DFT results

Within PBE0-D3(BJ)/SMD//B3LYP-D4, Si–O bond cleavage at Si(OH)$_{2}$-O in the Si(OH)$_{2}$O(SiH$_{2}$O) ring (a cluster model of strained SiO$_{2}$) by HF in aqueous solution (3 additional explicit water molecules, 1 M etchant, associative mechanism) (remark: this method missed its lab check) is found to have an overall free-energy barrier ΔG‡ (25 °C, largest climb from the reactants or any earlier minimum) of 31.1 kJ/mol and a log10 of the Eyring rate constant per bond (s⁻¹) at 25 °C and 1 M etchant of 7.3. Within r2SCAN-D4/SMD//B3LYP-D4, the cleavage of the Si-N bond in Si(NH$_{2}$)F$_{2}$-N(SiH$_{3}$)$_{2}$ (a Si3N4 model cluster) by aqueous F⁻ (3 additional explicit water molecules, 1 M etchant, associative mechanism) (remark: this method missed its lab check; probably overstates the barrier, as another protonated group would leave first; ωB97M-V's Si-N barriers are far below those from measured etch rates) is found to have an overall free-energy barrier ΔG‡ (25 °C, largest climb from the reactants or any earlier minimum) of 62.0 kJ/mol and a log10 of the Eyring rate constant per bond (s⁻¹) at 25 °C and 1 M etchant of 1.9. Within PBE0-D3(BJ)/SMD//B3LYP-D4, the aqueous cleavage of the Si-N bond of Si(NH2)F2-NH2 (a cluster model of silicon nitride) by H3PO4 (3 further explicit waters, etchant at 1 mol/L, associative path) (remark: this method missed its lab check; ωB97M-V's Si-N barriers are far below those from measured etch rates) is found to have an overall free-energy barrier ΔG‡ (25 °C, largest climb from the reactants or any earlier minimum) of 57.8 kJ/mol and a log10 of the Eyring rate constant per bond (s⁻¹) at 25 °C and 1 M etchant of 2.7. the aqueous oxidation of the Si-Si bond of SiH(OSiH3)2-SiH3 (a cluster model of silicon's native oxide) by HO2⁻ (microsolvated by 3 additional H2O, c(etchant) = 1 mol/L, oxidation in multiple steps) was studied in ωB97M-V/SMD//B3LYP-D4 (remark: this method missed its lab check), where its overall free-energy barrier ΔG‡ (25 °C, largest climb from the reactants or any earlier minimum) equals 34.6 kJ/mol and its log10 of the Eyring rate constant per bond (s⁻¹) at 25 °C and 1 M etchant equals 6.7. Within LC-ωPBE-D3(BJ)/SMD//B3LYP-D4, H$_{3}$O⁺-assisted Si–O bond cleavage by HF in the low-k organosilicate cluster model Si(CH$_{3}$)$_{2}$(OH)-OH in aqueous solution (extra explicit H2O: 3, etchant: 1 mol/L, preassociated, pathway: direct, no adduct) (remark: this method missed its lab check) is found to have an overall free-energy barrier ΔG‡ (25 °C, largest climb from the reactants or any earlier minimum) of 62.1 kJ/mol and a log10(k$_{Eyring}$/s⁻¹) per bond at 25 °C with 1 mol/L pre-associated etchant of 1.9. Within LC-ωPBE-D3(BJ)/SMD//B3LYP-D4, Si-H bond oxidation by H$_{2}$O$_{2}$ in aqueous solution (Si cluster model Si(SiH$_{3}$)$_{2}$F-H) (microsolvated by 3 additional H2O, c(etchant) = 1 mol/L, oxidation in multiple steps) (remark: this method missed its lab check) is found to have an overall free-energy barrier ΔG‡ (25 °C, largest climb from the reactants or any earlier minimum) of 123.1 kJ/mol and a log10 of the Eyring rate constant per bond (s⁻¹) at 25 °C and 1 M etchant of -8.8. Within ωB97M-V/SMD//B3LYP-D4, the H$_{3}$PO$_{4}$-induced splitting of the Si–N bond in a water-solvated silicon nitride cluster (Si(NH$_{2}$)$_{2}$(OH)-NH$_{2}$) (plus 3 explicit H2O, etchant conc. 1 M, proceeding associatively on a path other than the lowest found) (remark: this method missed its lab check; ωB97M-V's Si-N barriers are far below those from measured etch rates) is found to have an overall free-energy barrier ΔG‡ (25 °C, largest climb from the reactants or any earlier minimum) of 42.3 kJ/mol. Si–Si bond cleavage in the silicon cluster model Si(SiH$_{3}$)(OH)$_{2}$-SiH$_{3}$ by HF and acetic acid in aqueous solution (3 additional explicit water molecules, 1 M preassociated etchant, associative pathway) was studied in r2SCAN-D4/SMD//B3LYP-D4 (remark: this method missed its lab check), where its overall free-energy barrier ΔG‡ (25 °C, largest climb from the reactants or any earlier minimum) equals 61.8 kJ/mol and its log10(k$_{Eyring}$/s⁻¹) per bond at 25 °C with 1 mol/L pre-associated etchant equals 2.0. Si–Si bond cleavage in Si(SiH$_{3}$)(OH)$_{2}$-SiH$_{3}$ (a cluster model of silicon) via acid hydrolysis with aqueous H$_{3}$O⁺ (plus 3 explicit H2O, etchant conc. 1 M, proceeding associatively on a path other than the lowest found) was studied in PBE0-D3(BJ)/SMD//B3LYP-D4 (remark: this method missed its lab check; probably too high, as the hydronium must stay beside the bond), where its overall free-energy barrier ΔG‡ (25 °C, largest climb from the reactants or any earlier minimum) equals 144.0 kJ/mol. the aqueous cleavage of the Si-O bond of SiF2-O in the ring SiF2O(SiH2O)2 (a cluster model of strained SiO2) by water (3 further explicit waters, in pure water, an alternative to the lowest path found, associative path) was studied in PBE0-D3(BJ)/SMD//B3LYP-D4 (remark: this method missed its lab check), where its overall free-energy barrier ΔG‡ (25 °C, largest climb from the reactants or any earlier minimum) equals 40.0 kJ/mol. the aqueous cleavage of the Si-Si bond of SiH2-SiH2 in the ring SiH2(SiH2)3 (a cluster model of amorphous silicon) by HF (plus 3 explicit H2O, etchant conc. 1 M, proceeding associatively on a path other than the lowest found) was studied in ωB97M-V/C-PCM//B3LYP-D4 (remark: this method missed its lab check), where its overall free-energy barrier ΔG‡ (25 °C, largest climb from the reactants or any earlier minimum) equals 101.9 kJ/mol. Within PBE0-D3(BJ)/SMD//B3LYP-D4, the aqueous cleavage of the Si-N bond of Si(OH)3-N(SiH3)2 (a cluster model of silicon nitride) by OH⁻ with N(CH3)4⁺ (3 further explicit waters, etchant at 1 mol/L, its parts already together, associative path) (remark: this method missed its lab check; ωB97M-V's Si-N barriers are far below those from measured etch rates) is found to have an overall free-energy barrier ΔG‡ (25 °C, largest climb from the reactants or any earlier minimum) of 68.6 kJ/mol and a log10(k$_{Eyring}$/s⁻¹) per bond at 25 °C with 1 mol/L pre-associated etchant of 0.8.